First-principles data

AlH3 adsorbed on Mo(110) / rev-vdW-DF2 (remark: some starts fell apart, so it may be short-lived) / d(Al_ads–Mo_surf), shortest 2.68 angstrom / d(H_ads–Mo_surf), shortest 1.82 angstrom / longest Al–H bond in the adsorbed species 1.85 angstrom